O dangling bond (backed by three Hf) with added H near the interface of amorphous HfO2 on monolayer WS2, 1.9 Å into the a-HfO2 from interface 1; HSE06+D3(BJ) (remark: one site in one model; a lower structure may be missing; not checked against measurements); binding energy (positive if bound) relative to interstitial H 5.6 Å into the amorphous HfO2 (Fermi level at the VBM of monolayer WS2): 0.14 eV; binding energy (positive if bound) relative to interstitial H 5.6 Å into the amorphous HfO2 (Fermi level at mid-gap of monolayer WS2): 0.14 eV; binding energy (positive if bound) relative to interstitial H 5.6 Å into the amorphous HfO2 (Fermi level at the CBM of monolayer WS2): 0.14 eV